r2SCAN+rVV10 run on Li2B2O4(OH)4 [P21/c] finished: rms displacement at 298 K (B, a) = 0.085 Å, rms displacement at 298 K (B, b) = 0.089 Å, rms displacement at 298 K (B, c) = 0.097 Å, rms displacement at 298 K (O, a) = 0.096 Å, rms displacement at 298 K (O, b) = 0.100 Å, rms displacement at 298 K (O, c) = 0.108 Å
r²SCAN run on BiLu3O3 [C2/m] finished: rms displacement at 298 K (Lu, a) = 0.077 Å, rms displacement at 298 K (Lu, b) = 0.072 Å, rms displacement at 298 K (Lu, c) = 0.090 Å, rms displacement at 298 K (Bi, a) = 0.079 Å, rms displacement at 298 K (Bi, b) = 0.077 Å, rms displacement at 298 K (Bi, c) = 0.089 Å
r²SCAN run on BaSrCuO3 [C2/m] finished: rms displacement at 298 K (Cu, a) = 0.068 Å, rms displacement at 298 K (Cu, b) = 0.068 Å, rms displacement at 298 K (Cu, c) = 0.084 Å, rms displacement at 298 K (O, a) = 0.081 Å, rms displacement at 298 K (O, b) = 0.085 Å, rms displacement at 298 K (O, c) = 0.103 Å
r2SCAN+U run on CrSb3P6O24 [R3] finished: rms displacement at 298 K (Cr, c) = 0.069 Å, rms displacement at 298 K (Cr, perpendicular to c) = 0.064 Å, rms displacement at 298 K (Sb, c) = 0.060 Å, rms displacement at 298 K (Sb, perpendicular to c) = 0.060 Å, rms displacement at 298 K (P, c) = 0.070 Å, rms displacement at 298 K (P, perpendicular to c) = 0.064 Å